Calculated properties

With rev-vdW-DF2//r2SCAN+rVV10, we obtain for the reaction InMe3 → InMe2* + Me* (dissociative adsorption) on adsorbate-free Ge(100) reconstructed p(2×2) with buckled dimers (1.28 nm² slab cell) (remark: not checked against measurements) a reaction energy ΔE, separated reactants → product of -1.98 eV and a reaction energy relative to the separated reactants, product at the best site found of -2.05 eV.

With ωB97M-V//r2SCAN+rVV10, we obtain for hexafluoroacetylacetone (enol) adsorbed on a free monolayer of WS2 (not dissociated, surface concentration 0.72E14 cm-2) (remark: not checked against measurements) an adsorbate binding energy E_b (more negative = stronger binding) of -0.66 eV.

With rev-vdW-DF2, we obtain for Al(CH3)2Cl2 adsorbate on NiAl(100), Al-terminated (remark: this method missed its lab check; some starts fell apart, so it may be short-lived) a formation energy referenced to solid Al and gas-phase CH4, HCl and H2 of -3.35 eV.

Calculations on gaseous Mo(NtBu)(NH2) (name: amido(tert-butylimido)molybdenum) with G0W0@ωB97X-D3(BJ)//ωB97X-D3(BJ) (remark: not checked against measurements) yield an ionization energy of occupied level 19, counted from the highest, degenerate levels grouped of 15.9 eV, an ionization energy of occupied level 20, counted from the highest, degenerate levels grouped of 17.5 eV, an ionization energy of occupied level 21, counted from the highest, degenerate levels grouped of 22.2 eV, an ionization energy of occupied level 22, counted from the highest, degenerate levels grouped of 22.6 eV, an ionization energy of occupied level 23, counted from the highest, degenerate levels grouped of 25.5 eV and an ionization energy of occupied level 24, counted from the highest, degenerate levels grouped of 26.5 eV.

Calculations on a Cl atom (bonded to 4 Cu of the surface) of reacted Si2Cl6 (split into Cl5Si2 (on Cu) and Cl (on Cu)) on pristine copper (100) substrate (adsorbate coverage of 0.99 per nm²) with PBEsol ΔSCF on r2SCAN+rVV10 geometries (remark: not checked against measurements; other products may be lower) yield a ΔBE(Cl 2p3/2) vs. Cl bonded to Si in Si2Cl6(g) (adsorbate-free surface work function Φ added) of -3.01 eV.

Calculations on 2-atom Nb cluster on the Ta(110) surface (putative global minimum, unreacted with the surface) with GGA-PBEsol (remark: the same calculation in r2SCAN+rVV10 missed its lab check) yield a binding energy per atom relative to isolated adatoms (positive = bound) of 0.40 eV, a ΔE for detaching one adatom to infinite separation on the surface of 0.79 eV and a formation energy per atom relative to the bulk metal of 0.80 eV.

With r2SCAN+rVV10, we obtain for the band of the antisymmetric La-O stretch of O bonded to Hf and three La (one mode per cell) at the reacting site after the step O-HfCl3* + H2O → O-HfCl2(OH)* + HCl (earlier: HfCl4 binds at O-H and loses Cl as HCl) on hydroxylated hexagonal La2O3(0001) with 10.0 × 10¹⁴ OH per cm² (lateral cell size 1.2 nm²) (remark: such values missed their lab check in r2SCAN+rVV10; one of several forms of this termination; the product may have lower forms; less sure, as it couples to atoms that were held) a harmonic vibrational frequency of 435 1/cm and a harmonic wavenumber ν̃ of the deuterated analogue (D instead of H) of 426 1/cm.

With HSE06 on r2SCAN geometries, we obtain for an O atom (bonded to 4 In; 2.77 Å from the defect) at interstitial H (charge -1; as H on metal; nearest metals In at 1.8 Å, In at 1.8 Å, Ga at 3.0 Å, Ga at 3.1 Å and In at 3.3 Å) in amorphous indium gallium oxide with an atomic In:Ga ratio of 2:1 (remark: such values missed their lab check; a learned potential made the glass; usually not the lowest form at this charge) a ¹⁷O quadrupole coupling C_Q (eQV_zz/h) of 3.20 MHz.